With PET-MAD-S 1.6+D3(BJ) (machine-learned potential), we obtain for AuBiTe in C2/c (+1.6% biaxial strain in the (001) plane) (remark: doubtful: it relaxed to a cell whose proportions differ from the given one's by over 8%) an energy relative to the unstrained cell of 3.221 meV/atom and a mean in-plane stress, positive in tension of 1.114 GPa.
With SevenNet-0 (machine-learned potential), we obtain for molybdenum diphosphide (MoP2) in Cmc21, #36 (+1.6% biaxial strain in the (001) plane, other dimensions held) an energy relative to the unstrained cell of 8.280 meV/atom and a mean in-plane stress, positive in tension of 5.502 GPa.
Calculations on Y5Cu4Ga in P4/mmm, #123 (+1.2% uniaxial strain along [001]) with DFT (r2SCAN) (remark: doubtful) yield an energy relative to the unstrained cell of 1.054 meV/atom.
Calculations on Ge7Si in P-4m2, #115 (+2% uniaxial strain along [100]) with DFT (PBEsol) yield an energy relative to the unstrained cell of 3.281 meV/atom and a uniaxial stress, positive in tension of 2.192 GPa.
Calculations on In3PAs2 in Imm2 (+1.6% biaxial strain in the (001) plane, other dimensions held) with PET-OMAD-S+D3(BJ) (machine-learned potential) yield an energy relative to the unstrained cell of 5.552 meV/atom and a mean in-plane stress, positive in tension of 2.016 GPa.
Calculations on LaNa2BiS4 in P-1, #2 (-1% uniaxial strain along [001]) with MACE-MPA-0 (machine-learned potential) yield an energy relative to the unstrained cell of 0.366 meV/atom and a uniaxial stress, positive in tension of -0.476 GPa.
Calculations on BiO2 in C2/c (+3% biaxial strain in the (100) plane, other dimensions held) with hybrid DFT (HSE06) (remark: doubtful: two programs disagree under PBEsol) yield an energy relative to the unstrained cell of 14.81 meV/atom.
Calculations on Ni2Au3CuSn6 in P-31m, #162 (+1% biaxial strain in the (0001) plane, other dimensions held) with MACE-MPA-0 (machine-learned potential) yield an energy relative to the unstrained cell of 2.281 meV/atom and a mean in-plane stress, positive in tension of 1.718 GPa.
With MACE-MPA-0 (machine-learned potential), we obtain for MoPd8 in I4/mmm, #139 (+1.5% biaxial strain in the (001) plane, other dimensions held) an energy relative to the unstrained cell of 7.491 meV/atom and a mean in-plane stress, positive in tension of 4.983 GPa.
With DFT (r2SCAN), we obtain for HgSb2SeSCl2 in Cm, #8 (+1% biaxial strain in the (100) plane) an energy relative to the unstrained cell of 0.450 meV/atom and a mean in-plane stress, positive in tension of 0.301 GPa.
Calculations on GaIn3AlN5 in R3m, #160 (-0.75% uniaxial strain along [11-20]) with r2SCAN+D4 yield an energy relative to the unstrained cell of 0.457 meV/atom and a uniaxial stress, positive in tension of -1.447 GPa.
Calculations on Cd3STe2 in Imm2 (-3% biaxial strain in the (001) plane) with SevenNet-l3i5 (machine-learned potential) yield an energy relative to the unstrained cell of 6.850 meV/atom and a mean in-plane stress, positive in tension of -1.137 GPa.
Calculations on Y3Sc3Al2N8 in R3m (+1.5% uniaxial strain along [1-100], other dimensions held) with DFT (PBEsol) yield an energy relative to the unstrained cell of 2.870 meV/atom and a uniaxial stress, positive in tension of 5.202 GPa.
With CHGNet 0.3.0 (machine-learned potential), we obtain for ZnTl3AsSe4 in P1, #1 (+1% biaxial strain in the (001) plane, other dimensions held) (remark: doubtful: it relaxed to a cell whose proportions differ from the given one's by over 8%) an energy relative to the unstrained cell of 0.342 meV/atom and a mean in-plane stress, positive in tension of 0.169 GPa.
Calculations on Ga4In3P5As2 in R3m, #160 (-3% biaxial strain in the (0001) plane) with PET-MAD-S 1.6 (machine-learned potential) yield an energy relative to the unstrained cell of 20.18 meV/atom and a mean in-plane stress, positive in tension of -4.849 GPa.
Calculations on In5CN4 in I4/m (+1.5% biaxial strain in the (110) plane) with CHGNet 0.3.0 (machine-learned potential) yield an energy relative to the unstrained cell of 2.435 meV/atom and a mean in-plane stress, positive in tension of 1.922 GPa.
Calculations on Sr2FeIr4Ge3 in P-4m2 (+1.5% uniaxial strain along [110]) with PET-OMat-S (machine-learned potential) yield an energy relative to the unstrained cell of 1.590 meV/atom and a uniaxial stress, positive in tension of 1.810 GPa.
With HSEsol, we obtain for tantalum monoarsenide (TaAs) in I41md, #109 (+1.8% shear strain between [110] and [001]) an energy relative to the unstrained cell of 1.407 meV/atom and a shear stress of 1.607 GPa.
Calculations on In2Ga4TeS3Se2 in Cm, #8 (+1.5% shear strain between [010] and [001]) with PET-OMAD-S+D3(BJ) (machine-learned potential) yield an energy relative to the unstrained cell of 0.159 meV/atom and a shear stress of 0.136 GPa.
Calculations on BeZnHg3Te5 in Pm, #6 (-3% biaxial strain in the (001) plane, other dimensions held) with DFT (r2SCAN) yield an energy relative to the unstrained cell of 18.91 meV/atom and a mean in-plane stress, positive in tension of -3.371 GPa.
Calculations on CaPdPO6 in P312, #149 (-2.4% biaxial strain in the (0001) plane) with DFT (r2SCAN) yield an energy relative to the unstrained cell of 15.42 meV/atom and a mean in-plane stress, positive in tension of -9.182 GPa.
Calculations on Hf3Rh2PdAl3 in P-62m, #189 (-3% biaxial strain in the (0001) plane) with PET-OMat-S (machine-learned potential) yield an energy relative to the unstrained cell of 10.54 meV/atom and a mean in-plane stress, positive in tension of -3.216 GPa.
With rev-vdW-DF2, we obtain for ZrTa2SnSe8 in P2/m, #10 (-2% uniaxial strain along [010]) an energy relative to the unstrained cell of 2.626 meV/atom and a uniaxial stress, positive in tension of -1.520 GPa.
Calculations on Ga5AsSb4 in I-4, #82 (+1.5% biaxial strain in the (110) plane) with DFT (PBEsol) yield an energy relative to the unstrained cell of 3.417 meV/atom and a mean in-plane stress, positive in tension of 1.433 GPa.
Calculations on Ni5AgIn9 in P31m, #157 (+1% biaxial strain in the (0001) plane) with hybrid DFT (HSE06) (remark: doubtful) yield an energy relative to the unstrained cell of 2.349 meV/atom.
Calculations on ferroelectric LiNbO3 in R3c (+2.25% shear strain between [0001] and [11-20]) with DFT (r2SCAN) yield an energy relative to the unstrained cell of 0.987 meV/atom and a shear stress of 1.383 GPa.
Calculations on Sr2MnO3 in C2/c, #15 (+1% biaxial strain in the (001) plane) with PET-OMat-S (machine-learned potential) (remark: not the ground state) yield an energy relative to the unstrained cell of 1.159 meV/atom and a mean in-plane stress, positive in tension of 1.132 GPa.
Calculations on Ti3GaC in Pm-3m, #221 (+1.5% biaxial strain in the (001) plane) with PET-OMat-S (machine-learned potential) yield an energy relative to the unstrained cell of 6.310 meV/atom and a mean in-plane stress, positive in tension of 4.597 GPa.
Calculations on Mo2Co in I4/mcm, #140 (-0.75% uniaxial strain along [110]) with EAM (force field) yield an energy relative to the unstrained cell of 0.921 meV/atom and a uniaxial stress, positive in tension of -2.743 GPa.
With SevenNet-l3i5 (machine-learned potential), we obtain for Co4Ni3Cu in P2/m, #10 (-1% uniaxial strain along [010]) an energy relative to the unstrained cell of 0.955 meV/atom and a uniaxial stress, positive in tension of -2.835 GPa.
With DFT (r2SCAN), we obtain for triclinic bismuth orthoniobate (+1% biaxial strain in the (010) plane, other dimensions held) an energy relative to the unstrained cell of 1.462 meV/atom and a mean in-plane stress, positive in tension of 2.126 GPa.
With DFT (PBEsol), we obtain for SiSn in P4122 (+3.6% shear strain between [100] and [001]) an energy relative to the unstrained cell of 4.014 meV/atom and a shear stress of 1.399 GPa.